r2SCAN+rVV10//rev-vdW-DF2 predicts that the step with initial state cyclo[CCHCHCHCHCH]* and final state CHCHCHCHCHC* on Ni (111) (remark: the same calculation in rev-vdW-DF2 missed its lab check) has an intrinsic activation energy of the surface step, from the adsorbed reactant of 0.73 eV. RPBE//rev-vdW-DF2 predicts that Ru(OH)* → Ru* + OH* on the Ru(10-15) surface has an intrinsic activation energy of the surface step, from the adsorbed reactant of 0.39 eV. RPBE//rev-vdW-DF2 gives the bond scission of adsorbed CH2CHC(O)CHCC that gives CHCHC(O)CHCC* and H* on rhodium (211) an intrinsic activation energy of the surface step, from the adsorbed reactant of 0.52 eV. rev-vdW-DF2 predicts that the bond scission of adsorbed AlHCl2 that gives AlCl2* and H* on copper (111) (remark: this method missed its lab check) has an intrinsic activation energy of the surface step, from the adsorbed reactant of 0.04 eV and an apparent activation energy relative to the gas-phase reactant of -1.40 eV. r2SCAN+rVV10//rev-vdW-DF2 gives the reaction CHC* → CH* + C* on Mo(110) precovered with 6.2 O per nm² (1.12 nm² cell) (remark: the same calculation in rev-vdW-DF2 missed its lab check on clean surfaces' barriers) an intrinsic activation energy of the surface step, from the adsorbed reactant of 1.48 eV and an ETS(covered) − ETS(clean), both relative to the gas phase of 0.87 eV. optB88-vdW//rev-vdW-DF2 predicts that the reaction Ir(MeCp)(chd)* → Ir(chd)* + (MeCp)* on Ir(111) precovered with 3.7 NH per nm² (1.61 nm² cell, chd: 1,3-cyclohexadiene) (remark: the same calculation in rev-vdW-DF2 missed its lab check on clean surfaces' barriers; the search may have missed a lower arrangement of the layer; DFT didn't follow the whole path) has an intrinsic activation energy of the surface step, from the adsorbed reactant of 1.10 eV. rev-vdW-DF2 gives the surface reaction CH3CHNCH3_ads → CH3CNCH3_ads + H_ads on Al3Sc(111), Al/Sc termination (remark: this method missed its lab check) an intrinsic activation energy of the surface step, from the adsorbed reactant of 0.50 eV and an apparent activation energy relative to the gas-phase reactant of -1.28 eV. RPBE//rev-vdW-DF2 gives the reaction CHCHCHC* → CCHCHC* + H* on W(110) an intrinsic activation energy of the surface step, from the adsorbed reactant of 0.67 eV.